## 3C-carborundum, Zr-on-C substitution
DD-RSH-CAM results
shortest Zr–C bond length, q = +1: 2.32 angstrom
off-center distance of the Zr dopant, charge state +1: 0.98 angstrom
shortest Zr–Si bond length, q = 0: 2.34 angstrom
off-center distance of the Zr dopant, charge state 0: 1.01 angstrom